crystal & case & method & remark & result \\
\hline
clean copper (111) surface & (cyclopentadienyl)tris(dimethylamido)hafnium adsorbed on a full inhibitor layer of (dimethylamino)dimethyl(octyl)silane (bound by SiMe2(nOct)(NMe2) → SiC12H28N* + ½ H2; 1.3 per nm²), less one molecule per cell,, surface cell area 1.48 nm² & transition-state theory on rev-vdW-DF2//r2SCAN+rVV10 & not checked against measurements; with estimated vibrations & Arrhenius activation energy for molecular desorption (250 °C) 1.06 eV; common logarithm of k$_{des}$ in s⁻¹ for the molecularly adsorbed species leaving intact at 150 °C 6.4; common logarithm of k$_{des}$ in s⁻¹ for the molecularly adsorbed species leaving intact at 250 °C 8.9; common logarithm of k$_{des}$ in s⁻¹ for the molecularly adsorbed species leaving intact at 350 °C 10.5 \\
α-cristobalite SiO$_2$(101) surface with 4.9 NH$_2$ groups per nm² & (cyclopentadienyl)tris(dimethylamido)hafnium adsorbed, surface cell area 1.63 nm² & transition-state theory on ωB97M-V//r2SCAN+rVV10 & not checked against measurements; the slab has a lower form; the surface is metastable, as it has a lower form & Arrhenius activation energy for molecular desorption (250 °C) 0.86 eV; common logarithm of k$_{des}$ in s⁻¹ for the molecularly adsorbed species leaving intact at 150 °C 8.6; common logarithm of k$_{des}$ in s⁻¹ for the molecularly adsorbed species leaving intact at 250 °C 10.6; common logarithm of k$_{des}$ in s⁻¹ for the molecularly adsorbed species leaving intact at 350 °C 11.9; common logarithm of k$_{des}$ in s⁻¹ for the molecularly adsorbed species leaving intact at 450 °C 12.8 \\
a-HfO$_2$ with a surface OH coverage of 6.7 per nm² & MoCl5 adsorbed on a full inhibitor layer of trimethoxy(propyl)silane (bound by Si(nPr)(OMe)3 + H* → SiC5H13O2* + CH4O; 2.5 per nm²), surface cell area 1.19 nm² & transition-state theory on r2SCAN+rVV10 & not checked against measurements; one patch of a glass that a learned potential made; with estimated vibrations & Arrhenius activation energy for molecular desorption (400 °C) 0.51 eV; log10 A (s⁻¹), molecular desorption, 400 °C 16.5; common logarithm of k$_{des}$ in s⁻¹ for the molecularly adsorbed species leaving intact at 250 °C 11.6; common logarithm of k$_{des}$ in s⁻¹ for the molecularly adsorbed species leaving intact at 400 °C 12.8 \\
clean ruthenium (0001) surface & bis(cyclopentadienyl)cobalt adsorbed on a full inhibitor layer of acetylacetone (enol) (bound by Hacac → C5H7O2* + ½ H2; 2.5 per nm²), surface cell area 1.57 nm² & transition-state theory on optB88-vdW//r2SCAN+rVV10 & not checked against measurements; with estimated vibrations & Arrhenius activation energy for molecular desorption (250 °C) 1.00 eV; common logarithm of k$_{des}$ in s⁻¹ for the molecularly adsorbed species leaving intact at 150 °C 4.6; common logarithm of k$_{des}$ in s⁻¹ for the molecularly adsorbed species leaving intact at 250 °C 6.9; common logarithm of k$_{des}$ in s⁻¹ for the molecularly adsorbed species leaving intact at 350 °C 8.4 \\
clean molybdenum (110) surface & tris(tert-butoxy)(hydroxy)silane adsorbed on a full inhibitor layer of (dimethylamino)trimethylsilane (bound by SiMe3(NMe2) → SiC5H14N* + ½ H2; 2.0 per nm²), less one molecule per cell,, surface cell area 1.54 nm² & transition-state theory on r2SCAN+rVV10 & not checked against measurements; with estimated vibrations & Arrhenius activation energy for molecular desorption (250 °C) 1.35 eV; log10 A (s⁻¹), molecular desorption, 250 °C 20.6; common logarithm of k$_{des}$ in s⁻¹ for the molecularly adsorbed species leaving intact at 150 °C 4.4; common logarithm of k$_{des}$ in s⁻¹ for the molecularly adsorbed species leaving intact at 250 °C 7.5; common logarithm of k$_{des}$ in s⁻¹ for the molecularly adsorbed species leaving intact at 350 °C 9.6 \\
bare amorphous Al$_2$O$_3$ surface & tricarbonyl(trimethylenemethane)ruthenium adsorbed on a full inhibitor layer of aniline (bound by aniline → C6H6N* + H*; 2.7 per nm²), less one molecule per cell,, surface cell area 1.11 nm² & transition-state theory on optB88-vdW//r2SCAN+rVV10 & not checked against measurements; one patch of a glass that a learned potential made; with estimated vibrations & Arrhenius activation energy for molecular desorption (250 °C) 1.08 eV; common logarithm of k$_{des}$ in s⁻¹ for the molecularly adsorbed species leaving intact at 150 °C 4.7; common logarithm of k$_{des}$ in s⁻¹ for the molecularly adsorbed species leaving intact at 250 °C 7.2; common logarithm of k$_{des}$ in s⁻¹ for the molecularly adsorbed species leaving intact at 350 °C 8.8 \\
bare TiN(100) slab & dicarbonyl(cyclopentadienyl)(ethyl)ruthenium adsorbed, surface cell area 1.16 nm² & transition-state theory on optB88-vdW//r2SCAN+rVV10 & not checked against measurements & Arrhenius activation energy for molecular desorption (250 °C) 1.49 eV; common logarithm of k$_{des}$ in s⁻¹ for the molecularly adsorbed species leaving intact at 150 °C 1.7; common logarithm of k$_{des}$ in s⁻¹ for the molecularly adsorbed species leaving intact at 250 °C 5.1; common logarithm of k$_{des}$ in s⁻¹ for the molecularly adsorbed species leaving intact at 350 °C 7.4; common logarithm of k$_{des}$ in s⁻¹ for the molecularly adsorbed species leaving intact at 450 °C 9.1 \\
clean tungsten (110) surface & tricarbonyl(cycloheptatriene)molybdenum adsorbed on a full inhibitor layer of aniline (bound by aniline → C6H6N* + ½ H2; 2.7 per nm²), surface cell area 1.48 nm² & transition-state theory on rev-vdW-DF2//r2SCAN+rVV10 & not checked against measurements; with estimated vibrations & Arrhenius activation energy for molecular desorption (250 °C) 0.54 eV; common logarithm of k$_{des}$ in s⁻¹ for the molecularly adsorbed species leaving intact at 150 °C 11.5; common logarithm of k$_{des}$ in s⁻¹ for the molecularly adsorbed species leaving intact at 250 °C 12.7 \\
a-Si$_3$N$_4$ with 4.3 NH$_2$/nm² and 4.3 NH/nm² & tetrakis(dimethylamido)hafnium adsorbed on a full inhibitor layer of phenol (bound by phenol → C6H5O* + H*; 1.7 per nm²), surface cell area 1.16 nm² & transition-state theory on HSE06-D3(BJ)//r2SCAN+rVV10 & not checked against measurements; one patch of a glass that a learned potential made; the slab has a lower form; with estimated vibrations & Arrhenius activation energy for molecular desorption (250 °C) 1.13 eV; common logarithm of k$_{des}$ in s⁻¹ for the molecularly adsorbed species leaving intact at 150 °C 5.6; common logarithm of k$_{des}$ in s⁻¹ for the molecularly adsorbed species leaving intact at 250 °C 8.2; common logarithm of k$_{des}$ in s⁻¹ for the molecularly adsorbed species leaving intact at 350 °C 9.9 \\
clean TiSi$_2$(001) with the C54 structure & MoO2Cl2 adsorbed on a full inhibitor layer of bis(dimethylamino)dimethylsilane (bound by SiMe2(NMe2)2 → SiC4H12N* + C2H6N*; 1.3 per nm²), surface cell area 1.57 nm² & transition-state theory on rev-vdW-DF2//r2SCAN+rVV10 & not checked against measurements; the slab has a lower form; with estimated vibrations & Arrhenius activation energy for molecular desorption (400 °C) 4.36 eV; common logarithm of k$_{des}$ in s⁻¹ for the molecularly adsorbed species leaving intact at 250 °C -24.2; common logarithm of k$_{des}$ in s⁻¹ for the molecularly adsorbed species leaving intact at 400 °C -14.8; common logarithm of k$_{des}$ in s⁻¹ for the molecularly adsorbed species leaving intact at 550 °C -8.8 \\